{"formula": "Ti4VMn5", "sg": "P4/mmm", "xc": "r2SCAN", "net moment [μB/atom]": 0.38}
{"formula": "Ba3Sr4Ag4", "sg": "Immm", "xc": "r2SCAN", "net moment [μB/atom]": 0.01}
{"formula": "VPd9Sb2", "sg": "P4/mmm", "xc": "r2SCAN", "net moment [μB/atom]": 0.00}
{"formula": "Cs2HgWCl6", "sg": "R-3m", "xc": "r2SCAN+U+rVV10", "net moment [μB/atom]": 0.00}
{"formula": "Ag4ZrF10", "sg": "I4/m", "xc": "r2SCAN", "net moment [μB/atom]": 0.13}
{"formula": "FeV2O6", "sg": "C2/c", "xc": "r2SCAN+U", "net moment [μB/atom]": 0.00}
{"formula": "SrAg2CuCl6", "sg": "P1", "xc": "r2SCAN+rVV10", "net moment [μB/atom]": 0.00}
{"formula": "NaCu3F6", "sg": "Cmmm", "xc": "r2SCAN+U", "net moment [μB/atom]": 0.20}
{"formula": "AgCr2PaO8", "sg": "I-4m2", "xc": "r2SCAN", "net moment [μB/atom]": 0.17}
{"formula": "SrCaCu(PO4)2", "sg": "P-1", "xc": "r2SCAN", "net moment [μB/atom]": 0.00}
{"formula": "eta-W3Co3N", "xc": "r2SCAN", "net moment [μB/atom]": 0.77}
{"formula": "SrPb2OsO6", "sg": "P21/c", "xc": "r2SCAN", "net moment [μB/atom]": 0.20}